First-principles data

Crystal; Functional; Shortest N-Ru distance (adsorbate N, surface Ru) [Å]; Shortest C-Ru distance (adsorbate C, surface Ru) [Å]; Shortest Si-Ru distance (adsorbate Si, surface Ru) [Å]; max. C-N bond length (adsorbate) [Å]; Carbon–carbon bond length in the adsorbate [Å]; d(N–Si) in the adsorbate [Å]
Si(CH3)2(N(C(CH3)(NCH3))(CH3)) adsorbed on Ru(0001); rev-vdW-DF2; 2.13; 2.25; 2.40; 1.48; 1.51; 1.91